{"formula": "amorphous InGaZnO4 of low density (5.53 g/cm³)", "case": "O atom (bonded to 2 In, 1 Ga and 1 Zn at 1.85 to 2.24 Å), defect-free, quenched sample 7", "xc": "r2SCAN with semicore states", "remark": "such values missed their lab check; a learned potential made the glass", "oxygen-17 quadrupolar coupling C_Q [MHz]": 3.45}
{"formula": "glassy Ga2O3", "case": "O atom (bonded to 3 Ga; to 2 Ga without the defect; 2.27 Å from the defect) at interstitial H (charge -1; as H on metal; nearest metals Ga at 1.5 Å, Ga at 1.9 Å, Ga at 2.9 Å, Ga at 3.2 Å and Ga at 3.3 Å)", "xc": "r2SCAN meta-GGA", "remark": "such values missed their lab check; a learned potential made the glass; usually not the lowest form at this charge", "oxygen-17 quadrupolar coupling C_Q [MHz]": 5.71, "electric field gradient asymmetry parameter": 0.82}
{"formula": "glassy In2O3", "case": "O atom (bonded to 4 In at 2.13 to 2.28 Å), sample 1, generated by quenching, no defect introduced", "xc": "r2SCAN meta-GGA", "remark": "such values missed their lab check; a learned potential made the glass", "oxygen-17 quadrupolar coupling C_Q [MHz]": -1.04, "electric field gradient asymmetry parameter": 0.32}
{"formula": "amorphous Ga-Zn-O with Ga:Zn = 1:5", "case": "O atom (bonded to 2 Ga and 2 Zn; 3.09 Å from the defect) at an O vacancy holding one H (charge +1; as H on metal; the missing O was bonded to 4 Zn; nearest metals Zn at 1.8 Å, Zn at 1.9 Å, Zn at 1.9 Å, Zn at 2.7 Å and Ga at 3.8 Å)", "xc": "r2SCAN meta-GGA", "remark": "such values missed their lab check; a learned potential made the glass", "oxygen-17 quadrupolar coupling C_Q [MHz]": 2.39, "electric field gradient asymmetry parameter": 0.26}